Simulation summary

Formula	System	Theory	Remark	Result
the gas-phase dissociative ionization e⁻ + SiMe3(NH2) → SiMe2(NH2)⁺ + CH3 + 2 e⁻	-	r²SCAN-D4//ωB97X-D3(BJ)	not checked against measurements	thermochemical threshold E_th(0 K) 9.34 eV
the reaction CH3OH* + Cl* → CH3O* + HCl* on W(110)	-	optB88-vdW//rev-vdW-DF2	not checked against measurements	reaction energy with each species adsorbed separately 0.86 eV
PbTiO₃ with the perovskite structure	(001) film, -1% epitaxial strain, P4mm structure	r²SCAN+rVV10	not checked against measurements; functionals give different space groups	average length of the bonds to lead 2.670 Å; shortest bond distance involving lead 2.529 Å; effective coordination number (ECoN) of Pb 8.7; maximum deviation of lead from its ideal crystallographic position 0.44 Å; average length of the bonds to titanium 1.939 Å; shortest bond distance involving titanium 1.774 Å
clean (0001) face of Al₂O₃ in the alpha phase	surface O atom (bonded to 3 Al, and to Zr of the adsorbate; level with the adsorbate-free surface's top heavy atom) beside intact adsorbed ZrCp(NMe2)3, 0.73 nm⁻² coverage	HSE06 ΔSCF on r²SCAN+rVV10 geometries	its lab check passed, but had no case like this; partly dissociated, with a bond stretched by over 18%; at best metastable, as a reacted form is lower	O 1s core-level binding energy (CLBE, from the surface's pre-adsorption vacuum level, aligned to one measured peak) 536.01 eV; O 1s CLS relative to the substrate component 0.78 eV